First-principles data

| Compound | Space group | Case | Functional | Energy relative to the unstrained cell [meV/atom] | Uniaxial stress, positive in tension [GPa] |
|---|---|---|---|---|---|
| CuCsSe | Cmcm, orthorhombic | uniaxial strain ∥ [100]: -2.4% | r2SCAN | 1.139 | -0.409 |